First-principles data

| Crystal | System | Functional | Remark | Vertical level above valence band of 4H-SiC (charge +2 to +1) [eV] | Relaxation energy after the vertical transition (charge +2 to +1) [eV] | Vertical level above valence band of 4H-SiC (charge +1 to +2) [eV] | Relaxation energy after the vertical transition (charge +1 to +2) [eV] | Mass-weighted displacement ΔQ between the charge states (+2/+1) [amu^½ Å] |
|---|---|---|---|---|---|---|---|---|
| interstitial C near the interface of SiO2 on 4H-SiC(1-100) | 0.1 Å into the amorphous SiO2 from interface 1, bonded to 1 C + 1 O + 1 Si at charge +2, bonded to 1 C + 3 Si at charge -2 | DFT-HSE06 | one site in one model; a metastable level; this method missed its lab check; includes rebonding | 2.37 | 1.35 | -0.18 | 1.20 | 9.3 |